Calculated properties

* Sc4AsTeSeS [Imma], ordered Imma structure with 100% unlike-atom pairs: DFT-LDA E_f -1.68 eV atom⁻¹
* Cr2TiVN4 [Cm]: r²SCAN (remark: doubtful) E_f -1.22 eV atom⁻¹
* Ba3Mg2Cu2Bi4 [P-3m1]: revTPSS (remark: doubtful: it includes the strain energy of another functional's geometry) E_f -0.57 eV atom⁻¹
* Pt6TaHf2Sc3 [Cmmm]: SevenNet-l3i5 (machine-learned potential) E_f -1.07 eV atom⁻¹
* Y5S7 [C2/m]: r2SCAN+D3(BJ) (remark: doubtful: it includes the strain energy of another functional's geometry) E_f -2.52 eV atom⁻¹
* C20F18N4 [P-1]: PET-MAD-S 1.6+D3(BJ) (machine-learned potential) E_f -0.84 eV atom⁻¹
* theta-CuAl2: PBEsol+D3(BJ) (remark: doubtful: it includes the strain energy of another functional's geometry) E_f -0.16 eV atom⁻¹ [measured: formation enthalpy = -40.2 kJ/mol (θ)]
* ordered Sn1.5Si0.5C3 [R3m]: BEEF-vdW E_f 1.26 eV atom⁻¹
* CuNi3Ca2SiGe [P3m1]: MACE-MPA-0 (machine-learned potential) E_f -0.45 eV atom⁻¹
* ordered AsSbS1.5Te1.5 [P2/m]: r2SCAN+D3(BJ) E_f -0.05 eV atom⁻¹
* Ca4Au4AlCd [Pmmm]: r²SCAN E_f -0.71 eV atom⁻¹
* Ni4PtMn2Fe [Pmmm]: optB86b-vdW (remark: not the ground state; doubtful: it includes the strain energy of another functional's geometry) E_f -0.07 eV atom⁻¹
* TaTi5Co2 [P-4m2]: GGA-PBEsol E_f -0.17 eV atom⁻¹
* EuSe2 [P4/nmm]: MACE-MPA-0 (machine-learned potential) E_f -1.38 eV atom⁻¹
* PbMg4S3Se2 [I4mm]: HSE (remark: doubtful: it includes the strain energy of another functional's geometry) E_f -1.24 eV atom⁻¹
* Fe2SrSe6 [P-31m]: DFT-LDA (remark: doubtful: it includes the strain energy of another functional's geometry) E_f -0.49 eV atom⁻¹
* Sc2CdGa2 [P4/mbm]: r²SCAN E_f -0.59 eV atom⁻¹
* Ag2MnCl4 [I-4]: PET-OMat-S (machine-learned potential) E_f -0.89 eV atom⁻¹
* Fe7Co5PtNi [P4mm]: PET-OMat-S (machine-learned potential) E_f -0.05 eV atom⁻¹
* B2NP [P3m1]: r2SCAN+rVV10 E_f 0.02 eV atom⁻¹
* NbO3 [P21/m]: r2SCAN+D3(BJ) E_f -2.22 eV atom⁻¹
* HgMnCl2 [C2/m]: SevenNet-0 (machine-learned potential) (remark: doubtful: it relaxed to a cell whose proportions differ from the given one's by over 8%) E_f -0.89 eV atom⁻¹
* SnZr3N [Cmcm]: MACE-MPA-0 (machine-learned potential) E_f -1.04 eV atom⁻¹
* Hf7Ta [I4/mmm]: GGA-PBEsol (remark: doubtful: the cells may differ in a second way, such as a distortion that only some of them made, so their differences needn't come from the stated change) E_f 0.14 eV atom⁻¹
* Sn8PdNi [C222]: r²SCAN E_f -0.08 eV atom⁻¹
* GaCd2CuTe4 [I-42m]: GAM E_f -0.29 eV atom⁻¹
* NbHf2B4 [Immm]: r²SCAN E_f -0.86 eV atom⁻¹
* Co11Si5 [Pm-3m]: GGA-PBEsol E_f -0.37 eV atom⁻¹
* TiCaN2 [I41/amd]: MS0 (remark: doubtful: it includes the strain energy of another functional's geometry) E_f -1.29 eV atom⁻¹
* ZrTi2Se6 [C2/m]: HSE06+D3(BJ) (remark: doubtful: it includes the strain energy of another functional's geometry) E_f -1.33 eV atom⁻¹
* triclinic rubrene (C42H28) [P-1]: r2SCAN+rVV10 E_f 0.00 eV atom⁻¹
* C7H6P2 [P21]: r2SCAN+D3(BJ) E_f 0.04 eV atom⁻¹